Simulation summary

Formula; Space group; System; Functional; Remark; Result; measured
TlCrO2Cl2; Pmm2; 2D sheet, number of layers: 2; r²SCAN+rVV10; doubtful; ionization potential 6.87 eV; -
TaRh(001) slab; P2/m; thickness t = 18.1 Å; r2SCAN; -; calculated band gap 0.00 eV; bulk TaRh (phase not stated): band gap 0 eV (a metal, no gap)
WV2IrO8; Imm2; neutral Va_O (site 4 of 4), 36-atom host supercell; r2SCAN; -; "density of states within about 0.4 eV of the Fermi level 0.203 states/eV per atom; spin polarisation near the Fermi level 78.76 %; net spin moment of the cell 8.988 μB; largest spin moment on one atom 1.466 μB"; -
Cd2Hg3S2Se3; Cm; -; PET-MAD-S 1.6 (machine-learned potential); -; bulk modulus 50 GPa; -
BaCuAlSi2; I-4m2; -; r2SCAN; -; density of states within about 0.4 eV of the Fermi level 0.219 states/eV per atom; -
Ca2BN2F; Pnma; (001) surface, 5.0 Å film; HISS; doubtful: it includes the strain energy of another functional's geometry; surface energy 1.21 J/m2; -
PbSn4S5; I4; -; PBEsol; -; lowest optical phonon at the zone centre (negative if imaginary) 23.77 cm⁻¹; -
LiPbBr3; P2_1/m; Cu_Pb, 1-in-6 replacement; HSE06; -; substitution energy 1.96 eV; -
Ca3CrN3; Cmcm; neutral Vac_Ca (site 1 of 2), 28-atom supercell, referenced to the pure elements; r²SCAN+rVV10; doubtful: it includes the strain energy of another functional's geometry; formation energy 1.98 eV; -
Ti3Ru2; P4/mmm; -; SevenNet-l3i5 (machine-learned potential); -; formation energy -0.62 eV/atom; -
Y2AgSn; P4/mmm; -; r2SCAN; -; density of states within about 0.4 eV of the Fermi level 0.721 states/eV per atom; -
MnCu3Al6(11-20) slab; P3m1; thickness t = 4.1 Å; HSE12s; doubtful; density of states within about 0.2 eV of the Fermi level 0.279 states/eV per atom; -
BaSr3Sb2O(100) slab; I4mm; thickness t = 9.9 Å; BLYP+D3; -; calculated band gap 0.80 eV; -
HfTa5Mn6(010) slab; Cmmm; thickness t = 19.4 Å; r2SCAN; -; calculated band gap 0.00 eV; -
HfV3Ga2N2; P3m1; C_N (next to 3 Hf and 3 V), 1-in-8 replacement; LDA; -; "density of states within about 0.4 eV of the Fermi level 0.667 states/eV per atom; largest spin moment on one atom 0.004 μB"; -
CuInSiTe4; I-4; Zn_In, 1-in-5 replacement; PBEsol; -; substitution energy 0.23 eV; -
rock-salt NiO; -; In_Ni, 1-in-16 replacement; PBEsol; "not the ground state; doubtful"; spin polarisation near the Fermi level -23.31 %; -
SrCaAuAl(110) slab; Amm2; thickness t = 7.8 Å; HSE06; -; density of states within about 0.2 eV of the Fermi level 0.496 states/eV per atom; -
Ni8Al(001) slab; I4/mmm; thickness t = 7.0 Å; HSE06; -; calculated band gap 0.00 eV; -
Pt2CuIn; I4/mmm; -; PBEsol; -; "density of states within about 0.2 eV of the Fermi level 0.281 states/eV per atom; mean Fermi velocity 9.510 10⁵ m/s; shear modulus (Hill average) 62.47 GPa; Young's modulus (Hill average) 169.6 GPa; elastic constant C11 254.4 GPa; elastic constant C12 167.4 GPa"; -
Co3PtPd2; -; (100) film, about 11 Å thick (on the ordered crystal's own axes); PBEsol; -; "lattice constant a 2.645 Å; lattice constant b 5.306 Å; mean distance to the nearest neighbour 2.476 Å; height between the outermost atoms 9.307 Å"; -
V2O3(11-20) slab; R-3; thickness t = 4.8 Å; PBEsol; -; work function 4.39 eV; V2O3 (R-3c): work function 4.9 eV (average for clean surface)
Sr2SnS3; C2/c; -; HSE06; -; volume 27.0 Å³/atom; -
PdNi5(10-10) slab; P-62m; thickness t = 15.1 Å; HSE12s; -; magnetic moment 0.83 μB/atom; -